First-principles data

Q: What does r2SCAN+rVV10 give for Pd2S [P21212] (no spin)?
A: The ρ is 8.14 g/cm³, the cohesive energy E_c is 4.27 eV per atom and the DOS at E_F is 0.311 per eV per atom.